Formula, Symmetry, Theory, Result
AuCu5Ge2, #139, r2SCAN, partial DOS of Cu 3d states at E_F per eV and Cu atom 0.11; partial DOS of Au 5d states at E_F per eV and Au atom 0.11; partial DOS of Ge 4s states at E_F per eV and Ge atom 0.095; partial DOS of Ge 4p states at E_F per eV and Ge atom 0.51
MnRh4SnZn2, #123, r2SCAN, partial DOS of Mn 3d states at E_F per eV and Mn atom 0.35; partial DOS of Rh 4d states at E_F per eV and Rh atom 0.66; partial DOS of Zn 3d states at E_F per eV and Zn atom 0.010; partial DOS of Sn 5s states at E_F per eV and Sn atom 0.033; partial DOS of Sn 5p states at E_F per eV and Sn atom 0.14